Simulation summary

HSE06 hybrid DFT gives Br substituting for Se (site 1 of 3) in Mg4TeSe3 (R3m) (under -3% of biaxial strain in the (0001) plane (on the ordered crystal's own axes), 1 in 12) a calculated largest spacing between adjacent energy levels near the Fermi level of 1.859 eV and a calculated energy gap between occupied and unoccupied states of 0.000 eV.
r²SCAN+D3(BJ) predicts that a neutral As-site vacancy (VAs) in chalcopyrite BeSiAs$_2$ (#122) (32-atom host supercell) has a total magnetic moment per cell of 0.999 Bohr magnetons and a maximum site-projected spin moment of 0.136 Bohr magnetons.
DFT (PBEsol) predicts that the rocksalt NiO (110) surface (7.3 Å thin film) (remark: doubtful: the cells may be in different spin or electronic states, so their differences needn't come from the stated change) has a specific surface energy of 0.95 J/m^2.
DFT (PBEsol) predicts that a neutral vanadium-site vacancy ($\mathrm{v_{V}}$) in a sheet of VS$_2$ (36-atom host supercell) has a density of states within about 0.4 eV of the Fermi energy of 0.521 states/eV per atom, a near-E$_F$ spin polarization of 4.02 %, a total magnetic moment per cell of 2.503 Bohr magnetons and a maximum site-projected spin moment of 0.413 Bohr magnetons.
r2SCAN meta-GGA predicts that Be replacing B (BeB) in calcite-type GaBO$_3$ (1/8 substitution) has a substitutional energy of 2.74 eV.
DFT (PBE) gives a (010)-cut slab of InGaAlAs$_3$ (t$_{film}$ ≈ 10 Å, surface ∥ parent {100}_tet, Sb replacing the outermost As) an ionization energy of 4.36 eV.
HSEsol gives the rocksalt BaTe (110) surface (14.7 Å thin film) an electron affinity of 2.53 eV. When BaTe (cubic, Fm-3m) is measured, the electron affinity is 1.43 eV (298 K).
DFT (PBE) gives trigonal Mg$_3$Cd$_3$S$_3$TeSe$_2$ (#157) a CBM effective mass of 0.16 m_0.
HSE06@PBE gives the (010) surface of MgCd2HgSe4 (Cm) (8.6 Å film) an ionization energy of 6.33 eV.
DFT (PBE) predicts that monoclinic ordered Hf$_{0.5}$Ti$_{0.5}$O$_2$ (#7) has a volume of 11.0 Å^3/atom.
DFT-LDA predicts that a neutral W vacancy in NbWS2Se2 (P-6m2) (24-atom cell) has a density of states within about 0.4 eV of the Fermi energy of 0.748 states/eV per atom.
DFT (PBEsol) predicts that P substituting for O (site 2 of 4) in HfZrTi2O8 (Cmm2) (12.5% P) has an a of 6.529 Å, a lattice parameter b of 7.926 Å, a c of 6.230 Å, a mean distance between the dopant and its 3 nearest neighbours of 2.563 Å and a volumetric strain based on volume per atom of 16.92 %.
DFT (PBE) predicts that the orthorhombic Pb$_3$SeTe$_2$ (001) surface (#71) (6.7 Å thin film) has a calculated energy band gap of 0.00 eV.
DFT (PBEsol) predicts that hexagonal BaSn$_3$ (#194) has a density of states within about 0.4 eV of the Fermi energy of 0.476 states/eV per atom.
MACE-MPA-0 (machine-learned potential) predicts that a neutral Mn-site vacancy (VMn) (next to 4 Mn and 4 Si) in cubic Mn$_3$Si (#225) (32-atom supercell, Mn-rich conditions) has a formation energy E$_f$ of 1.18 eV.
SevenNet-0 (machine-learned potential) predicts that the (100) surface of Ge2Si3 (C2/m) (9.8 Å film, hydrogen-capped) has a surface energy γ relative to the bulk crystal and gas-phase H$_2$ of 0.130 J/m^2.